Calculated properties

B₅P₂AsSb₂ [R3m] / vdW-DF3-opt2 (remark: doubtful: it includes the strain energy of another functional's geometry) / formation energy: 0.10 eV/atom
Ti₂NiAl₈ [P4/mmm] / MACE-MPA-0 (machine-learned potential) / formation energy: -0.42 eV/atom
Ta2Ru3Al [P4/mmm] / DFT (r2SCAN) / formation energy: -0.61 eV/atom
GeF₃ [Fm3̄m] / WC / formation energy: -2.27 eV/atom
ZrRuRhGa [F4̄3m] / DFT (r2SCAN) / formation energy: -0.84 eV/atom
Ti₃Mo₃Al₂ [Pmm2] / hybrid DFT (HSE06) (remark: doubtful: it includes the strain energy of another functional's geometry) / formation energy: -0.21 eV/atom
AlPS₂Se₂ [P1] / DFT (PBEsol) / formation energy: -0.46 eV/atom
As₄Te₅ [P2₁/m] / HSE06+D3(BJ) / formation energy: 0.11 eV/atom
Ti5Ir [P4/mmm] / revTPSS (remark: doubtful: it includes the strain energy of another functional's geometry) / formation energy: -0.31 eV/atom
Cs₂TeCl₄I₂ [I4/mmm] / PBEsol+D3 / formation energy: -1.58 eV/atom
La₂PtPdP₂ [P6̄m2] / SevenNet-l3i5 (machine-learned potential) / formation energy: -1.37 eV/atom
In₆As₅Sb [P3m1] / PET-MAD-S 1.6 (machine-learned potential) / formation energy: -0.34 eV/atom